Simulation summary

DFT-r2SCAN gives the (001) surface of Y2Hf2N3 (C2/m, #12) (5.5 Å film) a density of states within about 0.2 eV of the Fermi level of 0.725 states/eV per atom.

DFT-PBEsol predicts that the (101) surface of CrIr (P4/mmm) (8.6 Å film) has a density of states within about 0.2 eV of the Fermi level of 1.042 states/eV per atom.

DFT-r2SCAN gives the (110) surface of CaNiGa2 (Cmcm, #63) (7.4 Å film) (remark: doubtful) a density of states within about 0.2 eV of the Fermi level of 0.383 states/eV per atom.

HSEsol+SOC predicts that VAu (P21/m, #11) has a density of states within about 0.2 eV of the Fermi level of 0.595 states/eV per atom and a mean Fermi velocity of 4.644 10⁵ m/s.

DFT-HSE06 gives a thin (100)-oriented layer of FeSb2O6 (about 9 Å thick) a density of states within about 0.2 eV of the Fermi level of 0.103 states/eV per atom, a spin polarisation near the Fermi level of -84.47 % and a largest spin moment on one atom of 3.943 μB.

TM gives the (11-20) surface of SrPdP (P63/mmc, #194) (4.1 Å film) (remark: doubtful) a density of states within about 0.2 eV of the Fermi level of 0.766 states/eV per atom.

rMS-RPBEl gives the (110) surface of ScIrGa2 (Cmcm) (7.7 Å film) a density of states within about 0.2 eV of the Fermi level of 0.596 states/eV per atom.

rVV10 gives Ti4Mo (I4/m, #87) a density of states within about 0.2 eV of the Fermi level of 1.590 states/eV per atom.